HfPt2S3Se3 [Cm], sheet, 2 layers / vdW-DF-C09 (remark: doubtful) / valence band maximum below the vacuum level 5.62 eV
hexagonal Mn1 Sn1(10-10) surface [P6/mmm, hexagonal], 7.7 Å thick layer / HISS (remark: doubtful: it includes the strain energy of another functional's geometry) / surface energy σ 0.45 J/m²